unsupported (211) nanosheet comprising 5 cationic layers of antipolar Pbca-Hf0.5Zr0.5O2, indices based on a 10.0 × 5.2 × 5.1 Å unit cell, alternating Hf/Zr layers, 4 NH substituted for O per 90 Å² on each side by LDA on r²SCAN+rVV10 geometries (remark: not checked against measurements; sensitive to the arrangement of H) → absolute electrostatic potential energy difference between the vacuum regions on either side of the slab 0.04 eV